Q: What does RPBE ΔSCF on r2SCAN+rVV10 geometries give for a surface Cu atom (bonded to 9 Cu, and to N of the adsorbate; 0.2 Å above the adsorbate-free surface's top heavy atom; one of 2 alike) beside intact adsorbed SiMe2(NMe2)2 on bare Cu(111) slab (at a coverage of 1.14/nm²) (remark: its lab check passed, but had no case like this)?
A: The Cu 2p3/2 core-level binding energy (CLBE, Fermi-level reference, aligned to one measured peak) is 932.45 eV and the Cu 2p3/2 binding energy shift relative to the substrate peak is -0.36 eV.